DFT results

Cs2SrCoF6 (Fm-3m) by r2SCAN+U shifted to the HSE06 gap → refractive index at long wavelengths 1.54, electronic permittivity 2.37, refractive index at 589 nm 1.55, Abbe number 83, onset of direct absorption at 1 per μm 7.69 eV, calculated onset above band gap 2.57 eV